formula & space group & case & theory & remark & result \\
\hline
lanthanum gold silicide LaAu$_6$Si$_2$ & No. 123 & (001) in-plane biaxial strain of -1.6% & PBEsol & - & density of states N(E) averaged over approximately E$_F$ ± 0.2 eV 0.328 states/eV per atom; mean in-plane normal stress in the tension-positive convention -1.444 GPa \\
Ti4CoCu8Al3 & P4/mmm & -1.6% biaxial strain in the (001) plane & HSE06 & doubtful: the cells may be in different spin or electronic states, so their differences needn't come from the stated change & density of states N(E) averaged over approximately E$_F$ ± 0.4 eV 0.387 states/eV per atom; spin polarization near the Fermi level 6.72 %; highest spin moment of any atom 2.221 Bohr magnetons \\
CdI2-type SiS2 & P-3m1 & +6.75% shear strain between [0001] and [11-20] & rMS-RPBEl & - & m$_h$* (harmonic average over directions) 0.553 mₑ \\
SnPt$_4$S$_7$Se$_3$ & No. 156 & - & r2SCAN+rVV10 & - & V/N 20.3 A^3/atom \\
C$_8$H$_2$F$_4$O$_4$ & No. 12 & at a pressure of 4.5 GPa & r2SCAN+D4 & - & m$_h$* (harmonic average over directions) 3.941 mₑ \\
rock-salt barium sulphide & No. 225 & - & r2SCAN & - & ν (Hill average) 0.256; aggregate compressional wave velocity V$_P$ 4.319 km/s; v$_t$ (polycrystal) 2.472 km/s; θ$_D$ from elastic constants 254.5 K \\
zinc cadmium oxide ZnCdO$_4$ & No. 14 & - & SCAN+rVV10 & - & calculated direct band gap 2.428 eV \\
Au2Mn & I4/mmm & - & RPA@PBEsol & doubtful: it includes the strain energy of another functional's geometry & E$_{form}$ -0.27 eV/atom \\
tin bismuth arsenide Sn$_4$BiAs$_2$ & No. 1 & - & PBEsol & - & V/N 29.9 A^3/atom \\
TaWC2 & Imm2 & - & PBEsol & - & θ$_D$ from elastic constants 563.0 K \\
C$_4$H$_5$N$_3$O$_5$ & No. 2 & (001) in-plane biaxial strain of -1.2% & rVV10 & doubtful & m$_h$* (harmonic average over directions) 3.584 mₑ \\
GaAl7P2As6 & Pm & +1% biaxial strain in the (100) plane & r2SCAN & - & conduction-band effective mass 0.39 mₑ \\